Calculated properties

* Mo(111) with adsorbed N2: RPBE//rev-vdW-DF2 (remark: the same calculation in rev-vdW-DF2 missed its lab check) E_ads (negative if bound) -0.43 eV, formation energy referenced to gas-phase NH3 and H2 1.18 eV
* BH3 on Si(100)-(2×1) with each dimer atom capped by a single Cl, coverage 0.85 per nm², intact: rev-vdW-DF2//r2SCAN+rVV10 (remark: not checked against measurements; counts from the monomer, though the vapour can be largely dimers; at best metastable, as a reacted form is lower in r2SCAN+rVV10) adsorption energy E_ads (negative = exothermic) -0.32 eV